## uncovered (0001) face of ruthenium, surface Ru atom (bonded to H and 9 Ru; level with the adsorbate-free surface's top heavy atom) beside intact adsorbed NEt3, coverage 0.99 × 10¹⁴ cm⁻²
r2SCAN ΔSCF on r2SCAN+rVV10 geometries results
remark: its lab check passed, but had no case like this
Ru 3d5/2 core-level binding energy (CLBE, Fermi-level reference, aligned to one measured peak): 279.66 eV
Ru 3d5/2 relative binding energy (substrate line set to zero): -0.34 eV
Ru 3d5/2 XPS shift due to initial-state effects, measured from the substrate's own peak: -0.28 eV
final-state contribution to the Ru 3d5/2 core-level shift relative to the substrate peak: -0.06 eV